| formula | system | method | remark | isotropic ¹H hyperfine coupling [MHz] | principal ¹H hyperfine value (smallest in size) [MHz] | principal ¹H hyperfine value (middle in size) [MHz] | principal ¹H hyperfine value (largest in size) [MHz] |
|---|---|---|---|---|---|---|---|
| amorphous In-Zn oxide (In:Zn = 2:1) | H atom (neighbours Zn at 1.70 Å (which has 4 O), Zn at 1.82 Å (4 O), In at 2.33 Å (4 O); nearest O at 2.59 and 2.76 Å) at an O vacancy holding one H (charge 0; as H on metal; the missing O was bonded to 2 In and 1 Zn; nearest metals In at 2.0 Å, In at 2.0 Å, Zn at 3.0 Å, Zn at 3.3 Å and In at 3.7 Å) | HSE06 on r²SCAN geometries | not checked against measurements; a learned potential made the glass; it may ionize in a larger cell; this form is never the stable one in HSE06 | 38.2 | 35.2 | 36.0 | 43.5 |
| amorphous In-Ga-Zn oxide (In:Ga:Zn = 1:4:1) | H atom (neighbours Ga at 2.20 Å (which has 3 O); nearest O at 2.68 and 2.76 Å; H at 0.771 Å) at an O vacancy holding two H (charge +1; as H2; the missing O was bonded to 3 Ga; nearest metals Ga at 1.9 Å, Ga at 2.4 Å, Ga at 2.8 Å, Ga at 3.0 Å and Ga at 3.2 Å) | HSE06 on r²SCAN geometries | not checked against measurements; a learned potential made the glass; this form is never the stable one in HSE06 | -50 | -2.9 | -73.3 | -73.8 |
| amorphous InGaZnO$_4$ | H atom (neighbours Zn at 1.67 Å (which has 4 O), In at 1.91 Å (5 O); nearest O at 2.31 and 2.31 Å) with the most spin in its sphere at interstitial H (charge 0; as H on metal; nearest metals Zn at 1.7 Å, In at 1.9 Å, Ga at 2.8 Å, Zn at 2.8 Å and In at 2.9 Å) | LAK on r²SCAN geometries | a learned potential made the glass; the structure isn't a minimum in HSE06; this form is never the stable one in HSE06 | 575 | 573 | 574 | 578 |
| amorphous In-Ga-Zn oxide (In:Ga:Zn = 10:1:1) | H atom (neighbours In at 1.87 Å (which has 4 O), In at 1.95 Å (4 O); nearest O at 2.76 and 2.82 Å) at an O vacancy holding one H (charge 0; as H on metal; the missing O was bonded to 4 In; nearest metals In at 1.9 Å, In at 2.3 Å, Zn at 2.6 Å, In at 2.8 Å and In at 2.9 Å) | HSE06 on r²SCAN geometries | not checked against measurements; a learned potential made the glass; it may ionize in a larger cell; this form is never the stable one in HSE06 | 25 | 22.8 | 23.2 | 29.0 |
| a-InZnO (In:Zn = 1:1) | H atom (neighbours Zn at 1.72 Å (which has 4 O), Zn at 1.78 Å (4 O), In at 2.43 Å (5 O); nearest O at 2.49 and 2.52 Å) at interstitial H (charge 0; as H on metal; nearest metals Zn at 1.7 Å, Zn at 1.8 Å, In at 2.4 Å, Zn at 3.2 Å and In at 3.3 Å) | HSE06 on r²SCAN geometries | a learned potential made the glass; the structure isn't a minimum in HSE06; this form is never the stable one in HSE06 | 615 | 614 | 615 | 616 |
| a-GaZnO (Ga:Zn = 1:1) | H atom (neighbours Zn at 1.76 Å (which has 4 O), Zn at 1.89 Å (4 O); nearest O at 2.27 and 2.30 Å) with the most spin in its sphere at interstitial H (charge 0; as H on metal; nearest metals Zn at 1.8 Å, Zn at 1.9 Å, Ga at 2.5 Å, Ga at 3.2 Å and Zn at 3.5 Å) | HSE06 on r²SCAN geometries | a learned potential made the glass; the structure isn't a minimum in HSE06; this form is never the stable one in HSE06 | 920 | 917 | 921 | 923 |
| amorphous phase of In-Ga-Zn-O with 3:2:1 cation stoichiometry | H atom (neighbours Ga at 1.64 Å (which has 3 O), Zn at 1.80 Å (4 O); nearest O at 2.60 and 2.60 Å) at an O vacancy holding one H (charge 0; as H on metal; the missing O was bonded to 1 In, 1 Ga and 1 Zn; nearest metals Zn at 1.9 Å, Ga at 1.9 Å, In at 2.2 Å, Ga at 3.3 Å and Ga at 3.8 Å) | LAK on r²SCAN geometries | not checked against measurements; a learned potential made the glass; this form is never the stable one in HSE06 | 38.1 | 36.3 | 36.5 | 41.5 |
| a-InZnO (In:Zn = 1:5) | H atom (neighbours Zn at 1.74 Å (which has 4 O), Zn at 2.23 Å (4 O); nearest O at 2.25 and 2.30 Å) with the most spin in its sphere at interstitial H (charge 0; as H on metal; nearest metals Zn at 1.7 Å, Zn at 2.2 Å, Zn at 2.6 Å, In at 2.6 Å and Zn at 2.6 Å) | LAK on r²SCAN geometries | a learned potential made the glass; this form is never the stable one in HSE06 | 905 | 903 | 905 | 906 |